Calculated properties

| Crystal | Space group | Functional | Cell volume per atom [Å³/atom] |
|---|---|---|---|
| MgCu2-type SrAl2 | No. 227 | PET-OMAD-S (machine-learned potential) | 22.9 |